Computed values

Crystal & Symmetry & Case & Method & Remark & Result \\
\hline
cubic HfPo(001) slab & Fm$\bar{3}$m & 11.9 Å film & GAM & - & work function 3.5 eV \\
tetragonal ClFeO$_{4}$W & P4/nmm & - & PBEsol & not the ground state & largest spin moment on one atom 4.072 μB \\
CaCu2Al2 & I4/mmm & Ge substituting for Al, 1 in 10 & r²SCAN & - & lattice constant a 4.075 Å; lattice constant c 10.62 Å; mean distance from the doped site to its 4 nearest neighbours 2.470 Å; change in volume per atom -0.357 % \\
cubic AgBiSr$_{2}$(110) slab & Fm$\bar{3}$m & 14.0 Å film & HSE06 & - & computed band gap 0.0 eV \\
V2Se & P4/nmm & sheet, 3 layers & r2SCAN+D3(BJ) & - & work function 4.1 eV \\
tetragonal Fe$_{3}$Mn$_{2}$Ni$_{3}$Pt$_{2}$(110) slab & P4mm & 7.3 Å film & HSEsol & not the ground state & magnetic moment 2.2 μB/atom \\
TiRhCu & I4mm & (110) surface, 11.1 Å film & r²SCAN & - & density of states within about 0.2 eV of the Fermi level 0.689 states/eV per atom \\
C$_{2}$TeY$_{4}$ & - & (11$\bar{2}$0)-oriented film, about 7 Å thick (on the ordered crystal's own axes), with Se for the outermost Te & LDA & - & work function 3.0 eV \\
hexagonal C$_{2}$PSbSc$_{4}$ & P$\bar{6}$m2 & Bi replacing Sb, 1 in 4 & LDA & - & density of states within about 0.4 eV of the Fermi level 0.259 states/eV per atom \\
tetragonal CaCl$_{4}$CsRb & I4mm & - & PET-MAD-S 1.6 (machine-learned potential) & - & elastic constant C44 4.87 GPa; Poisson's ratio (Hill average) 0.300; longitudinal speed of sound in a polycrystal 3.383 km/s; transverse speed of sound in a polycrystal 1.809 km/s; elastic Debye temperature 184.5 K \\
monoclinic B$_{2}$Pt$_{5}$ & C2/c & - & r2SCAN+SOC & doubtful: it includes the strain energy of another functional's geometry & formation energy -0.2 eV/atom \\
orthorhombic Al$_{7}$Rh$_{8}$Sb & Cmmm & middle pair & HSE06 & - & density of states within about 0.4 eV of the Fermi level 0.216 states/eV per atom \\